Calculations on interstitial N in BeGeN2 [I-42d] with r2SCAN with HSE06 band edges yield an unpaired electron count at charge +2 of 1, an unpaired electron count at charge +1 of 2, an unpaired electron count at charge 0 of 1 and an unpaired electron count at charge -1 of 0.00.
Calculations on the Sn_Li defect in wurtz-stannite Li₂CdSnS₄ with r2SCAN with HSE06 band edges yield an unpaired electron count at charge +3 of 0.00, an unpaired electron count at charge +2 of 1, an unpaired electron count at charge +1 of 0.00 and an unpaired electron count at charge -1 of 0.00.
With r2SCAN with HSE06 band edges, we obtain for the Cl_O defect in orthorhombic Nb₂O₂(SO₄)₃ [Pna2₁, no. 33] (4a position with (x, y, z) = (0.12, 0.65, 0.23)) (remark: further charges may be stable) an unpaired electron count at charge +1 of 0.00 and an unpaired electron count at charge 0 of 1.
Calculations on the N_O defect in monoclinic aluminum niobate (site multiplicity 4, Wyckoff letter i, coordinates 0.27, 0, 0.17) with r2SCAN with HSE06 band edges yield an unpaired electron count at charge +3 of 0.00, an unpaired electron count at charge +2 of 1, an unpaired electron count at charge +1 of 0.00 and an unpaired electron count at charge -1 of 0.00.
Calculations on interstitial Sb in In2AlSb3 [I-4m2] with r2SCAN+rVV10 with HSE06 band edges yield an unpaired electron count at charge +2 of 1, an unpaired electron count at charge +1 of 0.00, an unpaired electron count at charge 0 of 1 and an unpaired electron count at charge -1 of 0.00.
With r2SCAN with HSE06 band edges, we obtain for the Mn_Ni defect in rhombohedral Ca₄NiO₆ [R3̄c, no. 167] (remark: further charges may be stable) an unpaired electron count at charge 0 of 3.
With r2SCAN with HSE06 band edges, we obtain for interstitial Mo in MoO3 [Pna21] (remark: further charges may be stable) an unpaired electron count at charge +6 of 0.00 and an unpaired electron count at charge +5 of 1.
With r2SCAN with HSE06 band edges, we obtain for the C_O defect in triclinic silver ditungstate [P1̄, no. 2] (site multiplicity 2, Wyckoff letter i, coordinates 0.3, 0.9, 0.8) (remark: further charges may be stable) an unpaired electron count at charge +2 of 0.00, an unpaired electron count at charge +1 of 1, an unpaired electron count at charge 0 of 0.00 and an unpaired electron count at charge -2 of 0.00.
With r2SCAN with HSE06 band edges, we obtain for Al on Sn's site in Sn7GeO16 [Immm] (site 2a at 0 0 0) (remark: further charges may be stable) an unpaired electron count at charge 0 of 1 and an unpaired electron count at charge -1 of 0.00.
Calculations on the V_Te defect in orthorhombic Cs₂Te₃ [Cmc2₁, no. 36] (Wyckoff 8b, (x, y, z) = (0.25, 0.33, 0.85)) with r2SCAN+rVV10 with HSE06 band edges yield an unpaired electron count at charge +2 of 0.00, an unpaired electron count at charge +1 of 1 and an unpaired electron count at charge 0 of 0.00.
With r2SCAN with HSE06 band edges, we obtain for the Al_Si defect in monoclinic BaGa₂Si₂O₈ [C2/c, no. 15] (8f site at (0.14, 0.07, 0.9)) (remark: further charges may be stable) an unpaired electron count at charge +2 of 1, an unpaired electron count at charge 0 of 1 and an unpaired electron count at charge -1 of 0.00.
Calculations on the Al_Zn defect in triclinic K₂Zn(H₂P₂O₇)₂·2H₂O [P1̄, no. 2] with r2SCAN with HSE06 band edges (remark: further charges may be stable) yield an unpaired electron count at charge +1 of 0.00 and an unpaired electron count at charge 0 of 1.
Calculations on the F_O defect in orthorhombic AgNb₃O₈ [Ibam, no. 72] (Wyckoff 8j, x = 0.01, y = 0.17, z = 0) with r2SCAN with HSE06 band edges (remark: further charges may be stable) yield an unpaired electron count at charge +1 of 0.00 and an unpaired electron count at charge 0 of 1.
Calculations on C on P's site in K3AlP2 [P-1] (site 2i at 0.28 0.78 0.86) with r2SCAN+rVV10 with HSE06 band edges yield an unpaired electron count at charge +2 of 1, an unpaired electron count at charge +1 of 0.00, an unpaired electron count at charge 0 of 1 and an unpaired electron count at charge -1 of 0.00.
With r2SCAN with HSE06 band edges, we obtain for the V_Mg defect in wolframite-type magnesium molybdate [P2/c, no. 13] (remark: further charges may be stable) an unpaired electron count at charge +4 of 0.00, an unpaired electron count at charge +3 of 1, an unpaired electron count at charge +2 of 2 and an unpaired electron count at charge -2 of 0.00.
Calculations on the V_Ga defect in monoclinic Cu₃In₂GaSe₆ [C2, no. 5] with r2SCAN with HSE06 band edges yield an unpaired electron count at charge -2 of 1 and an unpaired electron count at charge -3 of 0.00.